* amorphous Ga-Zn mixed oxide with a molar Ga-to-Zn ratio of 2:1, Zn atom (bonded to 4 O; 3.55 Å from the defect) at an O vacancy with one H 2.5 Å away (charge -1; as H on metal; the missing O was bonded to 2 Ga and 2 Zn; the metals nearest to the vacant site are Zn at 1.6 Å, Ga at 2.1 Å, Ga at 2.2 Å, Zn at 2.4 Å and Ga at 3.6 Å): LAK on r²SCAN geometries (remark: such values missed their lab check; a learned potential made the glass; metals trap two of the electrons) quadrupole coupling C_Q of ⁶⁷Zn 28.4 MHz